First-principles data

| crystal | functional | remark | result |
|---|---|---|---|
| orthorhombic Sr3As4(010) with a hexagonal gallium(II) sulfide (0001) overlayer | r²SCAN+rVV10 | - | work of separation 0.32 J/m²; shortest distance across 3.18 Å; interface dipole 0.75 eV |
| rhombohedral manganese titanate (01-12) with an orthorhombic dicalcium silicate (010) overlayer | r²SCAN+rVV10 | - | work of separation 1.54 J/m²; shortest distance across 1.90 Å; interface dipole -1.17 eV |
| orthorhombic La3TaO7(001) with a tetragonal Hf3Te2(001) overlayer | r²SCAN+rVV10 | this method failed a lab check: work of separation | work of separation 0.39 J/m² |
| cubic LaPb3(100) with a fcc cobalt(100) overlayer | r²SCAN+rVV10 | - | work of separation 2.39 J/m²; shortest distance across 2.80 Å; contact potential 1.09 eV |
| tetragonal copper gallium diselenide (110) with a tetragonal Si3Ge(112) [diamond structure (110)] overlayer | r²SCAN+rVV10 | - | work of separation 1.90 J/m²; shortest distance across 2.25 Å; interface dipole 0.19 eV |
| cubic NbRuSb(110) with a cubic magnesium germanide (110) overlayer | r²SCAN+rVV10 | - | work of separation 2.53 J/m²; shortest distance across 2.67 Å; interface dipole -0.34 eV |
| P-43n Ag3PO4(110) on Fm-3m NiO(100) | r²SCAN+rVV10 | - | work of separation 1.13 J/m²; shortest distance across 2.09 Å; interface dipole 0.21 eV |
| monoclinic hafnium oxide (11-1) with a monoclinic magnesium tungstate (11-1) overlayer | r²SCAN+rVV10 | - | work of separation 1.61 J/m²; shortest distance across 1.96 Å; interface dipole -0.24 eV |
| C2/m CuNbO3(021) on P4/nmm NaMgAs(101) | r²SCAN+rVV10 | - | work of separation 1.16 J/m²; shortest distance across 1.99 Å; interface dipole 1.28 eV |
| trigonal aluminum phosphate (10-10) with a ferroelectric orthorhombic hafnium oxide (210) overlayer | r²SCAN+rVV10 | - | work of separation 1.50 J/m²; shortest distance across 1.70 Å; interface dipole -1.18 eV |
| P213 RuSi(100) on P63mc GaN(10-10) | r²SCAN+rVV10 | - | work of separation 1.97 J/m²; shortest distance across 1.85 Å; interface dipole -0.07 eV |
| tetragonal Ti5Si4(001) with a L12 ThRh3(100) overlayer | r²SCAN+rVV10 | - | work of separation 5.33 J/m²; shortest distance across 2.33 Å; contact potential 1.21 eV |